First-principles data

We ran LDA on Re substituting for Pt in Pt2Si in I4/mmm (1 in 16) and found that its density of states within about 0.4 eV of the Fermi level is 0.275 states/eV per atom.
We ran PBEsol on a neutral vacancy on the Ti sublattice (V_Ti) (site 1 of 2) in ordered TiCoCuGa0.5Al0.5 in P-4m2 (supercell size: 32 atoms) and found that its density of states within about 0.4 eV of the Fermi level is 0.759 states/eV per atom.
When Se incorporated on the Te sublattice (Se_Te) (site 3 of 6) in a sheet of SnSb3Te6 (site fraction 1/12) is calculated with r²SCAN+D3(BJ)-ATM, the density of states within about 0.4 eV of the Fermi level is 0.344 states/eV per atom.
When a neutral Y vacancy (next to 1 As, 2 P and 3 Se) in Y4AsPSe2 in P2/m (32-atom cell) is calculated with LDA, the density of states within about 0.4 eV of the Fermi level is 0.284 states/eV per atom.